DFT results

r²SCAN+rVV10 predicts that HfO$_{2}$ (polar orthorhombic Pca2₁) doped with Y on 6.25% of the cation sublattice and charge-balanced by vacancies on 1.56% of O sites ((111) film, -3% biaxial strain, one Hf$_{30}$Y$_{2}$O$_{63}$ SQS) (remark: not checked against measurements) has an average clamped static dielectric constant of 20.2, a static dielectric constant perpendicular to the film plane at constant strain of 21.6, an average ion-clamped dielectric constant ε$_{∞}$ of 4.69, a low-frequency dielectric constant along [100], the long axis, at constant strain of 17.6, a static dielectric tensor component ε$_{22}$ at constant strain of 20.9 and an ε$_{c}$ at fixed strain (static, polar axis) of 22.2.
rev-vdW-DF2 gives NiCl$_{2}$* + H* → NiCl* + HCl* on δ-Ni$_{2}$Si(100) (Ni termination, b < a < c) (remark: this method puts whole depositions too far uphill) a surface reaction energy ΔE, each adsorbate in its own cell of 0.89 eV.
a collision-limit estimate on ωB97M-V//PBE0-D3(BJ) predicts that the gas-phase reaction MnCp(CO)2(NMe3) → MnCp(CO)(NMe3) + CO (remark: not checked against measurements; unsure, as CCSD(T) disagrees; a ground state's spin is unsure) has a log10 of the upper limit to the high-pressure-limit rate constant (s⁻¹) at 200 °C of 4.9, a log10 of the upper limit to the high-pressure-limit rate constant (s⁻¹) at 300 °C of 7.5 and a log10 of the upper limit to the high-pressure-limit rate constant (s⁻¹) at 400 °C of 9.4.
r²SCAN+rVV10//rev-vdW-DF2 gives Mo(NH$_{2}$)Cl$_{5}$ adsorbed on the Mo/N-terminated (001) surface of β-Mo$_{2}$N (remark: the same calculation in rev-vdW-DF2 missed its lab check; may include the slab's own magnetism) a formation energy ΔE$_{f}$ with respect to solid molybdenum and gaseous HCl, NH$_{3}$ and H$_{2}$ of -7.11 eV.
ωB97X-D3(BJ) gives the bimolecular gas-phase exchange MoOCl$_{4}$ + Si$_{2}$H$_{6}$ → MoH(O)Cl$_{3}$ + SiH$_{3}$SiH$_{2}$Cl a ΔS of reaction at 1 bar and 298 K of 33.1 J/(mol K) and a zero-point energy correction to the reaction enthalpy of 3.1 kJ mol⁻¹.
RPBE on rescaled r²SCAN geometries predicts that a free-standing 1.21 nm thick (110) film of NiAl (space group Pm-3m, cubic) (at 300 K, for charge transport in the [1-10] direction in a slab of 6 atomic planes) (remark: not checked against measurements) has a ballistic conductance per unit width at E − E$_{F}$ = -0.2 eV of 15.6 G₀/nm, a ballistic conductance per unit width at E − E$_{F}$ = -0.1 eV of 14.5 G₀/nm, a ballistic conductance per unit width at E − E$_{F}$ = +0.1 eV of 13.7 G₀/nm and a ballistic conductance per unit width at E − E$_{F}$ = +0.2 eV of 14.2 G₀/nm.
PBEsol (partly with r²SCAN force constants) + T-matrix and Boltzmann transport gives Sc substituting for Si (Sc$_{\mathrm{Si}}$) in 3C-SiC (space group F-43m, cubic) (q = -1, n$_{def}$ = 1 × 10²⁰ cm⁻³, no scattering by free carriers) (remark: the same calculation in r2SCAN missed its lab check on dopants that give free carriers; the defect's scattering is probably a little low; from a small supercell, whose images affect the defect strongly) a mean phonon-defect scattering rate at 2 THz (force-constant perturbation only) of 0.23 ns⁻¹, a mean phonon-defect scattering rate at 3 THz (force-constant perturbation only) of 1.3 ns⁻¹, a mean phonon-defect scattering rate at 4 THz (force-constant perturbation only) of 5.5 ns⁻¹, a mean phonon-defect scattering rate at 6 THz (force-constant perturbation only) of 98 ns⁻¹, a mean phonon-defect scattering rate at 8 THz (force-constant perturbation only) of 120 ns⁻¹ and a mean phonon-defect scattering rate at 12 THz (force-constant perturbation only) of 32 ns⁻¹.
ωB97M-V/SMD//B3LYP-D4 gives the aqueous cleavage of the Si-O bond of Si(OH)2-O in the ring Si(OH)2O(Si(OH)2O) (a cluster model of strained SiO2) by F⁻ (with 3 extra explicit water molecules and 1 M etchant, via an associative route) (remark: this method missed its lab check) a Gibbs energy of activation at 25 °C taken as the largest increase from the reactants or any preceding minimum of 20.2 kJ mol⁻¹, a log10 of the pseudo-first-order Eyring rate constant per bond in s⁻¹ at 25 °C and 1 mol/L etchant of 9.3 and a base-10 logarithm of the second-order rate constant per bond in L/(mol·s) from the Eyring equation at 25 °C and infinite dilution of 9.3.
r²SCAN+rVV10//rev-vdW-DF2 gives dissociation of adsorbed SiH$_{2}$Cl into adsorbed SiH$_{2}$ and an adsorbed Cl atom on Si-terminated IrSi(011) (axes b < a < c) (remark: not checked against measurements) a surface reaction energy ΔE, each adsorbate in its own cell of -0.37 eV.
r²SCAN ΔSCF on r²SCAN+rVV10 geometries gives a C atom (in C2H5; bonded to 3 H and C) of reacted ZnEt2 (split into C2H5Zn (on Mo) and C2H5 (on Mo)) on Mo(110)-(2×1) with 0.5 ML of O in threefold hollow sites (coverage 0.89 × 10¹⁴ cm⁻²) (remark: not checked against measurements; other products may be lower) a shift in carbon 1s binding energy from that of C bonded to 3 H and C in diethylzinc (DEZ) vapor, once the pre-adsorption surface work function is added of -1.18 eV, an initial-state part of the C 1s shift (relative to C bonded to 3 H and C in gaseous ZnEt2, after adding the adsorbate-free surface's work function) of 1.11 eV and a final-state (screening) part of the C 1s shift (relative to C bonded to 3 H and C in gaseous ZnEt2, after adding the adsorbate-free surface's work function) of -2.29 eV.
transition-state theory on ωB97M-V//r²SCAN+rVV10 predicts that the reaction [C4H10O2Si]H* + HfCl4 → [C4H10O2Si]HfCl3* + HCl at a full inhibitor layer of butyltrihydroxysilane (bound by Si(nBu)(OH)3 + H* → SiC4H11O2* + H2O; 2.8 per nm²) on amorphous SiO2 with 4.1 OH per nm² (1.45 nm² cell, gas at 10 Pa) (remark: not checked against measurements; one patch of a glass that a learned potential made; the slab has a lower form; with estimated vibrations) has a log10 of the net rate per site in s⁻¹ at 150 °C, ignoring competing reactions of 2.0, a log10 of the net rate per site in s⁻¹ at 250 °C, ignoring competing reactions of 3.8 and a log10 of the net rate per site in s⁻¹ at 350 °C, ignoring competing reactions of 4.1.
transition-state theory on HSE06-D3(BJ)//r²SCAN+rVV10 gives the reaction MoCl5 → MoCl4* + Cl* at a full inhibitor layer of acetic acid (bound by AcOH + OH* → C2H3O2* + H2O; 6.7 per nm²), less one molecule per cell, on OH-terminated amorphous HfO$_{2}$ (6.7 OH nm⁻²) (at a gas pressure of 10 Pa, in a 1.19 nm² simulation cell) (remark: not checked against measurements; a higher saddle may lie on the way; an unconfirmed saddle; one patch of a glass that a learned potential made; other bonds change too; the product can fall back, so it assumes a further step that takes 1 s; with estimated vibrations) a log10 of the net rate per site in s⁻¹ at 250 °C, ignoring competing reactions of -24.7, a log10 of the net rate per site in s⁻¹ at 400 °C, ignoring competing reactions of -19.6 and a log10 of the net rate per site in s⁻¹ at 550 °C, ignoring competing reactions of -16.9.